Computed values

rhombohedral BeHg<sub>2</sub>Te<sub>4</sub>Zn (R3m); PET-OMat-S (machine-learned potential); G<sub>VRH</sub> 17.65 GPa; modulus of elasticity (Hill average) 46.06 GPa; elastic stiffness c11 60.74 GPa; elastic stiffness c12 24.96 GPa; elastic stiffness c13 25.63 GPa; elastic stiffness c33 83.64 GPa